crystal, system, theory, remark, result
cleavage of SiH3N(CH3)2* into SiH2N(CH3)2* + H* on a NiSi2(111) slab terminated by Si and pre-covered by 1.7 PF3 per nm², slab area 1.15 × 10⁻¹⁴ cm² per cell, harmonic transition-state theory on r2SCAN+rVV10//rev-vdW-DF2, "the same calculation in rev-vdW-DF2 missed its lab check on clean surfaces' barriers; an adsorbed state may be short-lived; the barrier may be too high, as the path starts above the reactants' lowest state; the saddle has no imaginary mode on a rigid slab; may be too fast, as any rise to the separated fragments isn't counted", log10 of the forward rate constant in s⁻¹ (200 °C) 8.8; log10 of the forward rate constant in s⁻¹ (300 °C) 9.4; log10 of the forward rate constant in s⁻¹ (400 °C) 9.8
perovskite-phase BaZrO3 with 1 scandium substituted for zirconium and 1 hydrogen interstitial for every 8 formula units, "most stable configuration found, fully relaxed, Pm symmetry, pseudocubic a ≤ b ≤ c, clamped single-domain values at 0 K", LDA, the same calculation in r2SCAN+rVV10 missed its lab check, mean static permittivity 43.4; static permittivity along a 41.7; static permittivity along b 47.1; static permittivity along c 41.4